Computed values

At the G0W0@ωB97X-D3(BJ)//ωB97X-D3(BJ) level, gaseous AuCl(N2) (name: chloro(dinitrogen)gold) (remark: not checked against measurements) shows a binding energy of the occupied level numbered 7 from the HOMO, degenerate sets counted once of 18.4 eV, a binding energy of the occupied level numbered 8 from the HOMO, degenerate sets counted once of 21.9 eV, a binding energy of the occupied level numbered 9 from the HOMO, degenerate sets counted once of 23.9 eV and a binding energy of the occupied level numbered 10 from the HOMO, degenerate sets counted once of 36.6 eV.
According to G0W0@ωB97X-D3(BJ)//ωB97X-D3(BJ), gaseous Ir(N2) (name: (dinitrogen)iridium) (remark: not checked against measurements) has a binding energy of the occupied level numbered 7 from the HOMO, degenerate sets counted once of 16.4 eV, a binding energy of the occupied level numbered 8 from the HOMO, degenerate sets counted once of 20.7 eV and a binding energy of the occupied level numbered 9 from the HOMO, degenerate sets counted once of 34.3 eV.
According to G0W0@ωB97X-D3(BJ)//ωB97X-D3(BJ), gaseous IrOI2 (name: diiodooxoiridium) (remark: not checked against measurements) has a binding energy of the occupied level numbered 7 from the HOMO, degenerate sets counted once of 10.6 eV, a binding energy of the occupied level numbered 8 from the HOMO, degenerate sets counted once of 11.0 eV, a binding energy of the occupied level numbered 9 from the HOMO, degenerate sets counted once of 11.1 eV, a binding energy of the occupied level numbered 10 from the HOMO, degenerate sets counted once of 11.6 eV, a binding energy of the occupied level numbered 11 from the HOMO, degenerate sets counted once of 11.7 eV and a binding energy of the occupied level numbered 12 from the HOMO, degenerate sets counted once of 11.9 eV.
According to G0W0@ωB97X-D3(BJ)//ωB97X-D3(BJ), gaseous AsOCl2 (name: dichlorooxoarsenic) (remark: not checked against measurements) has a binding energy of the occupied level numbered 7 from the HOMO, degenerate sets counted once of 12.7 eV, a binding energy of the occupied level numbered 8 from the HOMO, degenerate sets counted once of 12.9 eV, a binding energy of the occupied level numbered 9 from the HOMO, degenerate sets counted once of 12.9 eV, a binding energy of the occupied level numbered 10 from the HOMO, degenerate sets counted once of 13.3 eV, a binding energy of the occupied level numbered 11 from the HOMO, degenerate sets counted once of 13.9 eV and a binding energy of the occupied level numbered 12 from the HOMO, degenerate sets counted once of 14.4 eV.
At the G0W0@ωB97X-D3(BJ)//ωB97X-D3(BJ) level, gaseous HfCl3(OAc) (name: (acetato)trichlorohafnium) (remark: not checked against measurements) shows a binding energy of the occupied level numbered 7 from the HOMO, degenerate sets counted once of 12.8 eV, a binding energy of the occupied level numbered 8 from the HOMO, degenerate sets counted once of 13.0 eV, a binding energy of the occupied level numbered 9 from the HOMO, degenerate sets counted once of 13.3 eV, a binding energy of the occupied level numbered 10 from the HOMO, degenerate sets counted once of 13.9 eV, a binding energy of the occupied level numbered 11 from the HOMO, degenerate sets counted once of 15.1 eV and a binding energy of the occupied level numbered 12 from the HOMO, degenerate sets counted once of 15.6 eV.
According to G0W0@ωB97X-D3(BJ)//ωB97X-D3(BJ), gaseous NbPhF4 (name: tetrafluoro(phenyl)niobium) (remark: not checked against measurements) has a binding energy of the occupied level numbered 7 from the HOMO, degenerate sets counted once of 14.7 eV, a binding energy of the occupied level numbered 8 from the HOMO, degenerate sets counted once of 14.9 eV, a binding energy of the occupied level numbered 9 from the HOMO, degenerate sets counted once of 15.0 eV, a binding energy of the occupied level numbered 10 from the HOMO, degenerate sets counted once of 15.1 eV, a binding energy of the occupied level numbered 11 from the HOMO, degenerate sets counted once of 15.3 eV and a binding energy of the occupied level numbered 12 from the HOMO, degenerate sets counted once of 15.5 eV.
At the G0W0@ωB97X-D3(BJ)//ωB97X-D3(BJ) level, gaseous Ni(CO)2(py) (name: dicarbonyl(pyridine)nickel) (remark: not checked against measurements) shows a binding energy of the occupied level numbered 7 from the HOMO, degenerate sets counted once of 11.9 eV, a binding energy of the occupied level numbered 8 from the HOMO, degenerate sets counted once of 13.7 eV, a binding energy of the occupied level numbered 9 from the HOMO, degenerate sets counted once of 13.8 eV, a binding energy of the occupied level numbered 10 from the HOMO, degenerate sets counted once of 14.5 eV, a binding energy of the occupied level numbered 11 from the HOMO, degenerate sets counted once of 14.6 eV and a binding energy of the occupied level numbered 12 from the HOMO, degenerate sets counted once of 14.8 eV.
At the G0W0@ωB97X-D3(BJ)//ωB97X-D3(BJ) level, gaseous Zr(CF3)Cl3 (name: trichloro(trifluoromethyl)zirconium) (remark: not checked against measurements) shows a binding energy of the occupied level numbered 7 from the HOMO, degenerate sets counted once of 15.7 eV, a binding energy of the occupied level numbered 8 from the HOMO, degenerate sets counted once of 16.7 eV, a binding energy of the occupied level numbered 9 from the HOMO, degenerate sets counted once of 19.0 eV, a binding energy of the occupied level numbered 10 from the HOMO, degenerate sets counted once of 19.8 eV, a binding energy of the occupied level numbered 11 from the HOMO, degenerate sets counted once of 23.1 eV and a binding energy of the occupied level numbered 12 from the HOMO, degenerate sets counted once of 25.2 eV.
At the G0W0@ωB97X-D3(BJ)//ωB97X-D3(BJ) level, gaseous PH(NH2) (name: amidohydridophosphorus) (remark: not checked against measurements; a structure keeps a stray imaginary mode) shows a binding energy of the occupied level numbered 7 from the HOMO, degenerate sets counted once of 14.7 eV, a binding energy of the occupied level numbered 8 from the HOMO, degenerate sets counted once of 17.8 eV, a binding energy of the occupied level numbered 9 from the HOMO, degenerate sets counted once of 19.5 eV, a binding energy of the occupied level numbered 10 from the HOMO, degenerate sets counted once of 20.1 eV and a binding energy of the occupied level numbered 11 from the HOMO, degenerate sets counted once of 27.7 eV.
At the G0W0@ωB97X-D3(BJ)//ωB97X-D3(BJ) level, gaseous SiF3(NH2) (name: aminotrifluorosilane) shows a binding energy of the occupied level numbered 7 from the HOMO, degenerate sets counted once of 18.2 eV and a binding energy of the occupied level numbered 8 from the HOMO, degenerate sets counted once of 18.6 eV.
According to G0W0@ωB97X-D3(BJ)//ωB97X-D3(BJ), gaseous BH2(NH3) (name: amminedihydridoboron) (remark: not checked against measurements) has a binding energy of the occupied level numbered 7 from the HOMO, degenerate sets counted once of 17.7 eV, a binding energy of the occupied level numbered 8 from the HOMO, degenerate sets counted once of 19.1 eV and a binding energy of the occupied level numbered 9 from the HOMO, degenerate sets counted once of 30.4 eV.
At the G0W0@ωB97X-D3(BJ)//ωB97X-D3(BJ) level, gaseous Se(SMe)2 (name: bis(methanethiolato)selenium) shows a binding energy of the occupied level numbered 7 from the HOMO, degenerate sets counted once of 15.3 eV and a binding energy of the occupied level numbered 8 from the HOMO, degenerate sets counted once of 18.7 eV.
At the G0W0@ωB97X-D3(BJ)//ωB97X-D3(BJ) level, gaseous Ru(MeCp)(dmpd) (name: (2,4-dimethylpentadienyl)(methylcyclopentadienyl)ruthenium) (remark: not checked against measurements) shows a binding energy of the occupied level numbered 7 from the HOMO, degenerate sets counted once of 9.8 eV, a binding energy of the occupied level numbered 8 from the HOMO, degenerate sets counted once of 10.9 eV, a binding energy of the occupied level numbered 9 from the HOMO, degenerate sets counted once of 11.9 eV, a binding energy of the occupied level numbered 10 from the HOMO, degenerate sets counted once of 12.5 eV, a binding energy of the occupied level numbered 11 from the HOMO, degenerate sets counted once of 12.7 eV and a binding energy of the occupied level numbered 12 from the HOMO, degenerate sets counted once of 12.7 eV.
At the G0W0@ωB97X-D3(BJ)//ωB97X-D3(BJ) level, gaseous MoCpCl2 (name: dichloro(cyclopentadienyl)molybdenum) (remark: not checked against measurements) shows a binding energy of the occupied level numbered 7 from the HOMO, degenerate sets counted once of 10.7 eV, a binding energy of the occupied level numbered 8 from the HOMO, degenerate sets counted once of 10.9 eV, a binding energy of the occupied level numbered 9 from the HOMO, degenerate sets counted once of 11.1 eV, a binding energy of the occupied level numbered 10 from the HOMO, degenerate sets counted once of 11.2 eV, a binding energy of the occupied level numbered 11 from the HOMO, degenerate sets counted once of 11.4 eV and a binding energy of the occupied level numbered 12 from the HOMO, degenerate sets counted once of 11.8 eV.
At the G0W0@ωB97X-D3(BJ)//ωB97X-D3(BJ) level, gaseous LaCl3(OMe2) (name: trichloro(dimethyl ether)lanthanum) (remark: not checked against measurements) shows a binding energy of the occupied level numbered 7 from the HOMO, degenerate sets counted once of 15.8 eV, a binding energy of the occupied level numbered 8 from the HOMO, degenerate sets counted once of 18.0 eV, a binding energy of the occupied level numbered 9 from the HOMO, degenerate sets counted once of 18.1 eV, a binding energy of the occupied level numbered 10 from the HOMO, degenerate sets counted once of 22.8 eV, a binding energy of the occupied level numbered 11 from the HOMO, degenerate sets counted once of 22.9 eV and a binding energy of the occupied level numbered 12 from the HOMO, degenerate sets counted once of 23.4 eV.
According to G0W0@ωB97X-D3(BJ)//ωB97X-D3(BJ), gaseous S(OH)2 (name: dihydroxosulfur) has a binding energy of the occupied level numbered 7 from the HOMO, degenerate sets counted once of 19.0 eV.
According to G0W0@ωB97X-D3(BJ)//ωB97X-D3(BJ), gaseous TaO(OH) (name: hydroxooxotantalum) (remark: not checked against measurements; spin-contaminated) has a binding energy of the occupied level numbered 7 from the HOMO, degenerate sets counted once of 18.1 eV, a binding energy of the occupied level numbered 8 from the HOMO, degenerate sets counted once of 27.5 eV and a binding energy of the occupied level numbered 9 from the HOMO, degenerate sets counted once of 31.4 eV.
At the G0W0@ωB97X-D3(BJ)//ωB97X-D3(BJ) level, gaseous MoOCl(OiPr) (name: chloro(isopropoxo)oxomolybdenum) (remark: not checked against measurements) shows a binding energy of the occupied level numbered 7 from the HOMO, degenerate sets counted once of 11.6 eV, a binding energy of the occupied level numbered 8 from the HOMO, degenerate sets counted once of 12.3 eV, a binding energy of the occupied level numbered 9 from the HOMO, degenerate sets counted once of 12.4 eV, a binding energy of the occupied level numbered 10 from the HOMO, degenerate sets counted once of 13.4 eV, a binding energy of the occupied level numbered 11 from the HOMO, degenerate sets counted once of 13.4 eV and a binding energy of the occupied level numbered 12 from the HOMO, degenerate sets counted once of 13.4 eV.
At the G0W0@ωB97X-D3(BJ)//ωB97X-D3(BJ) level, gaseous GeMe3(OAc) (name: (acetato)trimethylgermane) shows a binding energy of the occupied level numbered 7 from the HOMO, degenerate sets counted once of 13.9 eV, a binding energy of the occupied level numbered 8 from the HOMO, degenerate sets counted once of 14.0 eV, a binding energy of the occupied level numbered 9 from the HOMO, degenerate sets counted once of 14.2 eV, a binding energy of the occupied level numbered 10 from the HOMO, degenerate sets counted once of 14.2 eV, a binding energy of the occupied level numbered 11 from the HOMO, degenerate sets counted once of 14.6 eV and a binding energy of the occupied level numbered 12 from the HOMO, degenerate sets counted once of 15.3 eV.
At the G0W0@ωB97X-D3(BJ)//ωB97X-D3(BJ) level, gaseous nBuOH (name: 1-butanol) shows a binding energy of the occupied level numbered 7 from the HOMO, degenerate sets counted once of 13.8 eV, a binding energy of the occupied level numbered 8 from the HOMO, degenerate sets counted once of 15.0 eV, a binding energy of the occupied level numbered 9 from the HOMO, degenerate sets counted once of 15.4 eV, a binding energy of the occupied level numbered 10 from the HOMO, degenerate sets counted once of 16.0 eV, a binding energy of the occupied level numbered 11 from the HOMO, degenerate sets counted once of 17.8 eV and a binding energy of the occupied level numbered 12 from the HOMO, degenerate sets counted once of 19.3 eV.
According to G0W0@ωB97X-D3(BJ)//ωB97X-D3(BJ), gaseous YCp2(SH) (name: bis(cyclopentadienyl)(sulfanyl)yttrium) (remark: not checked against measurements) has a binding energy of the occupied level numbered 7 from the HOMO, degenerate sets counted once of 12.9 eV, a binding energy of the occupied level numbered 8 from the HOMO, degenerate sets counted once of 13.2 eV, a binding energy of the occupied level numbered 9 from the HOMO, degenerate sets counted once of 13.6 eV, a binding energy of the occupied level numbered 10 from the HOMO, degenerate sets counted once of 13.9 eV, a binding energy of the occupied level numbered 11 from the HOMO, degenerate sets counted once of 17.6 eV and a binding energy of the occupied level numbered 12 from the HOMO, degenerate sets counted once of 18.1 eV.
At the G0W0@ωB97X-D3(BJ)//ωB97X-D3(BJ) level, gaseous ZrF(NH2) (name: amidofluorozirconium) (remark: not checked against measurements; a ground state's spin is unsure) shows a binding energy of the occupied level numbered 7 from the HOMO, degenerate sets counted once of 16.3 eV, a binding energy of the occupied level numbered 8 from the HOMO, degenerate sets counted once of 25.8 eV, a binding energy of the occupied level numbered 9 from the HOMO, degenerate sets counted once of 33.8 eV, a binding energy of the occupied level numbered 10 from the HOMO, degenerate sets counted once of 36.2 eV, a binding energy of the occupied level numbered 11 from the HOMO, degenerate sets counted once of 37.3 eV and a binding energy of the occupied level numbered 12 from the HOMO, degenerate sets counted once of 38.0 eV.
At the G0W0@ωB97X-D3(BJ)//ωB97X-D3(BJ) level, gaseous TiCl4 (name: titanium tetrachloride) (remark: not checked against measurements) shows a binding energy of the occupied level numbered 7 from the HOMO, degenerate sets counted once of 25.8 eV.
According to G0W0@ωB97X-D3(BJ)//ωB97X-D3(BJ), gaseous n-C4H10 (name: butane) has a binding energy of the occupied level numbered 7 from the HOMO, degenerate sets counted once of 14.8 eV, a binding energy of the occupied level numbered 8 from the HOMO, degenerate sets counted once of 16.2 eV and a binding energy of the occupied level numbered 9 from the HOMO, degenerate sets counted once of 19.4 eV.
According to G0W0@ωB97X-D3(BJ)//ωB97X-D3(BJ), gaseous SeHPh (name: hydrido(phenyl)selenium) has a binding energy of the occupied level numbered 7 from the HOMO, degenerate sets counted once of 14.1 eV, a binding energy of the occupied level numbered 8 from the HOMO, degenerate sets counted once of 14.7 eV, a binding energy of the occupied level numbered 9 from the HOMO, degenerate sets counted once of 15.6 eV, a binding energy of the occupied level numbered 10 from the HOMO, degenerate sets counted once of 17.2 eV, a binding energy of the occupied level numbered 11 from the HOMO, degenerate sets counted once of 19.3 eV and a binding energy of the occupied level numbered 12 from the HOMO, degenerate sets counted once of 19.9 eV.
According to G0W0@ωB97X-D3(BJ)//ωB97X-D3(BJ), gaseous Hf(NCO)2 (name: bis(isocyanato)hafnium) (remark: not checked against measurements) has a binding energy of the occupied level numbered 7 from the HOMO, degenerate sets counted once of 17.8 eV, a binding energy of the occupied level numbered 8 from the HOMO, degenerate sets counted once of 18.2 eV, a binding energy of the occupied level numbered 9 from the HOMO, degenerate sets counted once of 28.6 eV and a binding energy of the occupied level numbered 10 from the HOMO, degenerate sets counted once of 34.2 eV.
At the G0W0@ωB97X-D3(BJ)//ωB97X-D3(BJ) level, gaseous PdF(hfac) (name: fluoro(hexafluoroacetylacetonato)palladium) (remark: not checked against measurements) shows a binding energy of the occupied level numbered 7 from the HOMO, degenerate sets counted once of 13.1 eV, a binding energy of the occupied level numbered 8 from the HOMO, degenerate sets counted once of 13.9 eV, a binding energy of the occupied level numbered 9 from the HOMO, degenerate sets counted once of 14.7 eV, a binding energy of the occupied level numbered 10 from the HOMO, degenerate sets counted once of 15.5 eV, a binding energy of the occupied level numbered 11 from the HOMO, degenerate sets counted once of 15.9 eV and a binding energy of the occupied level numbered 12 from the HOMO, degenerate sets counted once of 16.0 eV.
At the G0W0@ωB97X-D3(BJ)//ωB97X-D3(BJ) level, gaseous HfCl(NMe2)2 (name: chlorobis(dimethylamido)hafnium) (remark: not checked against measurements) shows a binding energy of the occupied level numbered 7 from the HOMO, degenerate sets counted once of 11.9 eV, a binding energy of the occupied level numbered 8 from the HOMO, degenerate sets counted once of 12.4 eV, a binding energy of the occupied level numbered 9 from the HOMO, degenerate sets counted once of 13.2 eV, a binding energy of the occupied level numbered 10 from the HOMO, degenerate sets counted once of 13.5 eV, a binding energy of the occupied level numbered 11 from the HOMO, degenerate sets counted once of 14.0 eV and a binding energy of the occupied level numbered 12 from the HOMO, degenerate sets counted once of 15.3 eV.
At the G0W0@ωB97X-D3(BJ)//ωB97X-D3(BJ) level, gaseous SiF3(hfac) (name: trifluoro(hexafluoroacetylacetonato)silane) shows a binding energy of the occupied level numbered 7 from the HOMO, degenerate sets counted once of 16.0 eV, a binding energy of the occupied level numbered 8 from the HOMO, degenerate sets counted once of 16.7 eV, a binding energy of the occupied level numbered 9 from the HOMO, degenerate sets counted once of 17.1 eV, a binding energy of the occupied level numbered 10 from the HOMO, degenerate sets counted once of 17.6 eV, a binding energy of the occupied level numbered 11 from the HOMO, degenerate sets counted once of 17.6 eV and a binding energy of the occupied level numbered 12 from the HOMO, degenerate sets counted once of 17.8 eV.
According to G0W0@ωB97X-D3(BJ)//ωB97X-D3(BJ), gaseous NbF4(NEtMe) (name: (ethylmethylamido)tetrafluoroniobium) (remark: not checked against measurements) has a binding energy of the occupied level numbered 7 from the HOMO, degenerate sets counted once of 14.6 eV, a binding energy of the occupied level numbered 8 from the HOMO, degenerate sets counted once of 14.9 eV, a binding energy of the occupied level numbered 9 from the HOMO, degenerate sets counted once of 15.1 eV, a binding energy of the occupied level numbered 10 from the HOMO, degenerate sets counted once of 15.2 eV, a binding energy of the occupied level numbered 11 from the HOMO, degenerate sets counted once of 15.4 eV and a binding energy of the occupied level numbered 12 from the HOMO, degenerate sets counted once of 15.6 eV.
At the G0W0@ωB97X-D3(BJ)//ωB97X-D3(BJ) level, gaseous YH(NEtMe)2 (name: bis(ethylmethylamido)hydridoyttrium) (remark: not checked against measurements) shows a binding energy of the occupied level numbered 7 from the HOMO, degenerate sets counted once of 12.6 eV, a binding energy of the occupied level numbered 8 from the HOMO, degenerate sets counted once of 12.9 eV, a binding energy of the occupied level numbered 9 from the HOMO, degenerate sets counted once of 13.3 eV, a binding energy of the occupied level numbered 10 from the HOMO, degenerate sets counted once of 13.8 eV, a binding energy of the occupied level numbered 11 from the HOMO, degenerate sets counted once of 14.4 eV and a binding energy of the occupied level numbered 12 from the HOMO, degenerate sets counted once of 14.5 eV.
According to G0W0@ωB97X-D3(BJ)//ωB97X-D3(BJ), gaseous (SiF3)2O (name: hexafluorodisiloxane) has a binding energy of the occupied level numbered 7 from the HOMO, degenerate sets counted once of 19.1 eV and a binding energy of the occupied level numbered 8 from the HOMO, degenerate sets counted once of 19.6 eV.